Calculated properties

## h-BN [P63/mmc], Be on B's site next to a vacancy of N, at the measured lattice, charge +1, spin 1/2, about Cs symmetry
r2SCAN on HSE06 geometries results
remark: this charge is never the stable one
total net spin on boron atoms: 0.79 electrons
total net spin on beryllium atoms: 0.05 electrons
total net spin on nitrogen atoms: 0.16 electrons

## gaseous WCl2Br3, name: tribromodichlorotungsten
binary-encounter-Bethe (BEB) theory on G0W0 levels//ωB97X-D3(BJ) results
remark: not checked against measurements
σ_ion (total, electron impact, 10 eV): 0.123 Å²
σ_ion (total, electron impact, 12 eV): 1.26 Å²
σ_ion (total, electron impact, 15 eV): 4.97 Å²
σ_ion (total, electron impact, 20 eV): 11.4 Å²
σ_ion (total, electron impact, 30 eV): 19.0 Å²
σ_ion (total, electron impact, 50 eV): 24.3 Å²

## Ru2Al3 [No. 139], Os diffusion by exchange with a vacancy, substitutional on the Ru site, paired with V_Ru
PBEsol on r2SCAN geometries results
remark: not checked against measurements
solute–vacancy binding energy (positive = attractive): 0.02 eV

## the reaction CH3OH* → CH3O* + H* on Ru(10-15) precovered with 1.2 chd per nm², 1.69 nm² cell, chd: 1,3-cyclohexadiene
harmonic transition-state theory on r2SCAN+rVV10//rev-vdW-DF2 results
remark: the same calculation in rev-vdW-DF2 missed its lab check on clean surfaces' barriers
decadic logarithm of the forward rate coefficient in s⁻¹ at 200 °C: 8.7
decadic logarithm of the forward rate coefficient in s⁻¹ at 300 °C: 9.4
decadic logarithm of the forward rate coefficient in s⁻¹ at 400 °C: 10.0
log₁₀(k_−1/s⁻¹), reverse step, per site with θ = 1 for each reacting adsorbate, T = 300 °C: 0.0

## reaction Ni(Cp)* → Ni(cyclo[CCHCHCHCH])* + H* on Al-terminated NiAl(100)
rev-vdW-DF2 results
remark: this method puts whole depositions too far uphill
reaction energy at infinite separation of the adsorbed species: 0.10 eV

## C-for-Si substitutional defect at the coincidence heterointerface between C54 TiSi2(001) and Ti-terminated TiN(111), one solute atom per 1.38 nm², matched at 7:19 surface cells, rotated by 4.2°, TiN strained by -3.1% and -3.6%, with a the shortest axis and c the longest
r²SCAN results
remark: not checked against measurements; an idealized interface, with no sites tried inside the TiN; may not be fully relaxed; the host has moments that may be an artifact; the interface was relaxed in a higher electronic state; the fracture surfaces are metastable; the conductor would break within itself first
free-surface segregation energy from its most stable form, off the lattice sites beside an empty Si site, in bulk TiSi2 (negative if bound) (solute on the TiSi2 fracture surface): -3.03 eV

## C on O's site in a stack of monoclinic HfO2(010) between Mo(110) electrodes, interface 1, m-HfO2 side, 9.8 Å from the electrode's surface plane, site bonded to 3 Hf, 9.4×10¹³ /cm²
r²SCAN results
remark: one site in one model
formal charge state of the defect at the electrode's EF: -2 e
Bader electron transfer from the defect to the electrode: -0.49
qB(C), the net Bader charge: -1.80 e
minimum bond length at the C atom (C–Hf bond): 2.010 Å

## ferroelectric o-phase (Pca21) Hf0.5Zr0.5O2 (001) layer between two grounded Mo (110) contacts, 8-cation-layer film, cation-ordered, strained bcc Mo electrodes matching the film, abrupt single domain, cubic fluorite taken as zero polarization, Nb in place of Mo in the top electrode's first plane
RPBE on r2SCAN+rVV10 geometries results
remark: not checked against measurements; such voltages were far off in lab checks, mostly with the wrong sign
built-in bias from the top-minus-bottom electron barrier difference at zero electric displacement: -0.44 V

## amorphous indium-zinc oxide (2:1 In:Zn), Zn atom (bonded to 4 O; 2.43 Å from the defect) at interstitial H (charge +1; as a hydroxyl; nearest metals Zn at 2.4 Å, In at 2.6 Å, In at 2.8 Å, In at 2.9 Å and In at 3.0 Å)
LAK on r2SCAN geometries results
remark: such values missed their lab check; a learned potential made the glass; the structure isn't a minimum in HSE06
⁶⁷Zn NQCC (C_Q): -18.2 MHz

## clean monoclinic HfO2(001) slab, F atom (bonded to W, and to Hf of the surface; F-W 2.15 Å, F-surface Hf 2.13 Å) of intact adsorbed WF6, adsorbate coverage of 0.95 per nm²
r2SCAN+rVV10 results
remark: the surface is metastable, as it has a lower form; at best metastable, as a reacted form is lower; a bond of the surface opens
z − z(top heavy atom of the adsorbate-free surface): 0.7 Å

## the first transition state in the aqueous cleavage of the Ge-O bond of Ge(OH)3-OGe(OH)3 (a cluster model of GeO2) by HF, 4 further explicit waters, etchant at 1 mol/L, associative path; at this point: Ge-F forms
ωB97M-V/SMD//B3LYP-D4 results
Ge(central)–O(leaving) Wiberg index: 0.74
IAO partial charge of the central Ge: 1.77 e
leaving O atom charge (IAO): -0.93 e
Wiberg index of the developing Ge···F bond: 0.14

## organosilicate glass (SiCOH) with CH3/Si = 1/3 (Si30C10O55H30 model), reaction Si-O + CH3OH → Si-OCH3 + H-O of one molecule with one Si-O bond, mean of representative bonds, n = 3
r2SCAN on r2SCAN+rVV10 geometries results
remark: barely checked against measurements; the glass is a bond-switching model; probably about 0.2 eV too low, to judge by coupled cluster on molecules
energy of the transition state with respect to the separated reactants (free molecule and glass): 1.78 eV
Ea (from the molecule's lowest state next to the bond): 1.77 eV

## alpha-Al2O3 [No. 167], Y–Ga complex (Y_Al–Ga_Al), most favourable atomic arrangement for each defect charge
r²SCAN results
remark: not checked against measurements
V_rel (q = 0): 16.2 Å3
rate of change of formation energy with (001) in-plane biaxial tensile strain at charge 0: -521 meV/%
∂E_form/∂ε for [100] uniaxial loading with free lateral relaxation, tensile strain positive, charge 0: -184 meV/%

## amorphous indium-zinc oxide (1:1 In:Zn), O atom (bonded to 4 Zn; 2.86 Å from the defect) at interstitial H (charge -1; as H on metal; nearest metals Zn at 1.6 Å, In at 2.0 Å, Zn at 2.4 Å, Zn at 2.7 Å and Zn at 3.1 Å)
LAK on r2SCAN geometries results
remark: such values missed their lab check; a learned potential made the glass; usually not the lowest form at this charge; includes a lasting rearrangement of the glass
¹⁷O quadrupolar coupling constant C_Q: 2.31 MHz

## the gas-phase ligand exchange SiF4 + TiCl4 → SiClF3 + TiCl3F
ωB97X-D3(BJ) results
distance between the Si and F atoms of the reacting bond in the first reactant: 1.57 Å
Mayer's bond order for the reacting silicon-fluorine bond in the first-listed reactant: 1.20
atomic charge of Si in the first reactant from Hirshfeld population analysis: 0.69 e
length of the reacting Ti–Cl bond in the second reactant: 2.16 Å
second-reactant Mayer bond order for the Ti–Cl bond that undergoes reaction: 1.20
charge on the titanium centre in the second reactant by Hirshfeld partitioning: 0.42 e

## loss of CO from Cr(CO)5(PH3) to give Cr(CO)4(PH3) in the gas phase
ωB97M-V//ωB97X-D3(BJ) results
remark: not checked against measurements
BDE at 0 K: 1.66 eV

## amorphous SiOₓ with x = 1.5 (modelled as Si44O66), reaction Si-O + H2 → Si-H + H-O of one molecule with one Si-O bond, at one 1.66 Å bond picked for a low transition state, with the attacked Si bonded to 3 O and 1 Si, and the leaving O to 2 Si at an angle of 121° to the bond
r2SCAN+rVV10 results
remark: this method missed its lab check on reaction energies; the glass is a bond-switching model
G(products) − G(reactants) at 25 °C with each gas at 1 bar: 1.73 eV
G(products) − G(reactants) at 400 °C with each gas at 1 bar: 2.18 eV
G(products) − G(reactants) at 900 °C with each gas at 1 bar: 2.78 eV

## reaction N2H4* → 2 NH2* on Rh(111) precovered with 1.9 (MeCp) per nm², 1.57 nm² of surface per periodic cell
rev-vdW-DF2 results
remark: not checked against measurements
reaction energy at infinite separation of the adsorbed species: -1.36 eV

## Si3≡Si• dangling bond near the HfSiO4/Si(001) interface, 0.6 Å into the Si from interface 1, the upper (001) face of Si against HfSiO4, total charge 0, reaction: Si-H + HF → Si-F + H2
RPBE results
remark: one path at one site in one model; not checked against measurements
forward barrier height: 1.11 eV
energy of the transition state relative to the final state: 1.39 eV
ΔE = E_final − E_initial: -0.28 eV

## Cl:Si0.5Ge0.5(100)-2×1 with one terminal Cl on each of the two atoms of every dimer, one impact of a neutral 35 eV Ar atom, incidence angle 0° from the normal, aiming point displaced 0.1 Å from the centre of the widest gap between the outermost atoms, closest approach of the incident line 1.85 Å to Ge 1.2 Å down and 0.23 Å to Ge 2.5 Å down from the top, substrate temperature 0 K, depths taken below the uppermost host atom, with negative values above it
r2SCAN molecular dynamics results
remark: one trajectory, not a mean
total kinetic energy of the slab atoms after 31.3 fs: 0.18 eV
total kinetic energy of the slab atoms after 36.4 fs: 0.21 eV
total kinetic energy of the slab atoms after 48.8 fs: 6.00 eV
total kinetic energy of the slab atoms after 51.6 fs: 13.95 eV
total kinetic energy of the slab atoms after 108.8 fs: 11.22 eV
total kinetic energy of the slab atoms after 180.2 fs: 3.45 eV

## bixbyite Y2O3, vacancy–Sc complex (v_Y–Sc_Y), at the lowest point of the migration energy curve
r²SCAN results
remark: a rival form or path lies close; an unsure charge correction; not checked against measurements
relaxation volume ΔV_rel of the -3 charge state, Fermi energy at the valence band edge: 5.6 Å3
charge-state -3 relaxation volume, Fermi level pinned to the conduction band edge: -7.4 Å3

## (110)-cut slab of alpha-PbO2-type GeO2 (Pbcn) with 4 cationic layers and vacuum on both sides, indexed with a = 4.3 Å, b = 5.3 Å, c = 4.8 Å, coverage of 2 HF per 33 Å² on each surface
r2SCAN+rVV10 results
remark: the same calculation in HSE06 missed its lab check; sensitive to the arrangement of H; the k-mesh can miss a band edge
ionisation potential from the bulk valence band maximum averaged over the two faces: 8.60 eV

## product adduct of the vapor-phase abstraction step RhF6 + GeH3 → RhF5 + GeH3F, in the S = 1 spin state
PW6B95-D3(BJ)//ωB97X-D3(BJ) results
remark: not checked against measurements
relative enthalpy at 298 K (vs. separated reactants): -471.6 kJ/mol

## wurtzite AlN [P63mc], Si on Al's site next to a vacancy of Al, charge 0, spin 1, about C1 symmetry, nucleus: Al with 4 N at 1.87 to 1.89 Å, 3.79 Å from the atom with the most spin, mean of 2 alike
DD-PBE0 on HSE06 geometries results
²⁷Al quadrupolar coupling constant: 3.10 MHz
spin-up minus spin-down electron count in the atom's Voronoi cell: 0.000 electrons